{"compound": "CsAgF₃ perovskite", "space_group": "I4/mcm, #140", "system": "(001) in-plane biaxial strain of +4.5%", "method": "PBE", "mean density of states in a window of roughly ±0.2 eV centred on EF [states/eV per atom]": 0.191, "average of the two in-plane principal stresses (tension taken as positive) [GPa]": 1.123}
{"compound": "Cu₃GeO₄", "space_group": "Cm, #8", "system": "under 3 GPa pressure", "method": "PBE+rVV10L", "mean density of states in a window of roughly ±0.2 eV centred on EF [states/eV per atom]": 0.578}
{"compound": "Cd₂AsI", "space_group": "P6̄m2, #187", "method": "revTPSS", "mean density of states in a window of roughly ±0.2 eV centred on EF [states/eV per atom]": 0.212, "Fermi-surface average of vF [10⁵ m/s]": 4.771}
{"compound": "NbRe₂", "space_group": "I4/mmm, #139", "method": "revTPSS", "mean density of states in a window of roughly ±0.2 eV centred on EF [states/eV per atom]": 0.809}
{"compound": "WMo2C3", "space_group": "P-6m2", "system": "-1% uniaxial strain along [1-100]", "method": "PBEsol", "mean density of states in a window of roughly ±0.2 eV centred on EF [states/eV per atom]": 0.195, "strain energy [meV atom⁻¹]": 2.122, "uniaxial stress (tension positive) [GPa]": -6.082}
{"compound": "Ba₂TiMoO₆", "space_group": "Fm3̄m, #225", "method": "PBEsol", "mean density of states in a window of roughly ±0.2 eV centred on EF [states/eV per atom]": 0.328, "Voigt–Reuss–Hill shear modulus [GPa]": 108.2, "Young's modulus E in the Hill approximation [GPa]": 272.0, "Poisson's ratio (Voigt–Reuss–Hill average)": 0.257, "speed of sound (longitudinal, polycrystalline) [km/s]": 7.011, "polycrystalline transverse sound velocity [km/s]": 4.011}
{"compound": "CoAl₂", "space_group": "P3̄m1, #164", "method": "PBEsol", "mean density of states in a window of roughly ±0.2 eV centred on EF [states/eV per atom]": 0.590, "Fermi-surface average of vF [10⁵ m/s]": 4.720, "degree of spin polarisation around EF [%]": -5.02, "Voigt–Reuss–Hill shear modulus [GPa]": 64.37, "Young's modulus E in the Hill approximation [GPa]": 164.9, "elastic stiffness constant C11 [GPa]": 205.2}
{"compound": "Fe₆CoPt", "space_group": "P4/mmm, #123", "system": "ε_[110] = -2%, uniaxial", "method": "PBE", "mean density of states in a window of roughly ±0.2 eV centred on EF [states/eV per atom]": 0.617, "degree of spin polarisation around EF [%]": -45.64, "largest local spin magnetic moment μ_spin [μ_B]": 2.744, "strain energy [meV atom⁻¹]": 2.265, "uniaxial stress (tension positive) [GPa]": -2.902}
{"compound": "L12 MnNi₃", "space_group": "Pm3̄m, #221", "measured": "ordered moment 3.15 μB (for Mn, atomically ordered alloy, approximate value)", "method": "rSCAN", "mean density of states in a window of roughly ±0.2 eV centred on EF [states/eV per atom]": 0.488, "degree of spin polarisation around EF [%]": -28.21, "largest local spin magnetic moment μ_spin [μ_B]": 3.516}
{"compound": "CaBe2Ge2-type LaNi₂As₂", "system": "(001) in-plane biaxial strain of -1.2%", "method": "PBE", "mean density of states in a window of roughly ±0.2 eV centred on EF [states/eV per atom]": 0.462, "strain energy [meV atom⁻¹]": 2.651, "average of the two in-plane principal stresses (tension taken as positive) [GPa]": -1.959}
{"compound": "CdSnO2", "space_group": "P4/nmm", "method": "PBE+D3", "mean density of states in a window of roughly ±0.2 eV centred on EF [states/eV per atom]": 0.186}
{"compound": "FeIr₂Ni", "space_group": "P4/mmm, #123", "method": "r²SCAN", "remark": "not the ground state; doubtful", "mean density of states in a window of roughly ±0.2 eV centred on EF [states/eV per atom]": 1.090, "Fermi-surface average of vF [10⁵ m/s]": 3.610, "degree of spin polarisation around EF [%]": -9.75, "largest local spin magnetic moment μ_spin [μ_B]": 2.866}
{"compound": "HfTiGe₂", "space_group": "Pmma, #51", "system": "(001) biaxial strain, ε∥ = +3%, ε⊥ = 0", "method": "PBEsol", "mean density of states in a window of roughly ±0.2 eV centred on EF [states/eV per atom]": 0.527, "average of the two in-plane principal stresses (tension taken as positive) [GPa]": 8.877}
{"compound": "WC-type MoN", "space_group": "P6̄m2, #187", "method": "PBE", "mean density of states in a window of roughly ±0.2 eV centred on EF [states/eV per atom]": 0.562, "Fermi-surface average of vF [10⁵ m/s]": 6.115}
{"compound": "AlBAsSb", "space_group": "R3m", "system": "+0.75% biaxial strain in the (0001) plane", "method": "r²SCAN", "mean density of states in a window of roughly ±0.2 eV centred on EF [states/eV per atom]": 0.118, "strain energy [meV atom⁻¹]": 0.758, "average of the two in-plane principal stresses (tension taken as positive) [GPa]": 0.851}
{"compound": "CoPdSi₂", "space_group": "P2₁, #4", "system": "(100) biaxial strain, ε∥ = +3%, ε⊥ = 0", "method": "r²SCAN", "mean density of states in a window of roughly ±0.2 eV centred on EF [states/eV per atom]": 0.435, "strain energy [meV atom⁻¹]": 27.28, "average of the two in-plane principal stresses (tension taken as positive) [GPa]": 10.88}